DFT results

r2SCAN+rVV10 shifted to the HSE06 gap gives C30H36Br2N2O4 [P-1] an E_onset (direct absorption, α = 10/μm) of 3.03 eV.